RbMn4(PO4)3 in Pnnm | r2SCAN+U | Curie–Weiss temperature -30 K
PdAu2Sn3 in R-3c | r2SCAN | ħω_p 6.34 eV | root mean square (RMS) electron velocity on the Fermi surface 10.2 ×10⁵ m/s | ρ$_{0λ}$ product 13.2 ×10⁻¹⁶ Ω m² | plasma frequency along the direction where it is lowest 6.06 eV | highest plasma frequency ω$_{p}$ in any direction 6.47 eV | resistivity–mean free path product along the best axis 13.0 ×10⁻¹⁶ Ω m²
Hg3GeO4 in P1 | r2SCAN | bandgap (r2SCAN, SOC not included) 2.14 eV
tetragonal Cs$_{2}$SrEuBi$_{2}$ in No. 115 | r2SCAN+rVV10 shifted to the HSE06 gap | calculated absorption threshold measured from the band-gap energy 0.50 eV | direct-transition absorption onset at α = 10 × 10⁴ cm⁻¹ 2.96 eV | direct-transition absorption coefficient α(589 nm) 4.5 per μm | ideal solar cell efficiency for a 0.5 μm thick absorber with direct absorption only 23.7 %